According to SevenNet-l3i5 (machine-learned potential), sulfur incorporated on the nitrogen sublattice in orthorhombic MgZr₃N (space group Pmmm) (substituted fraction x = 1/6) has an energy of substitution of 1.55 eV.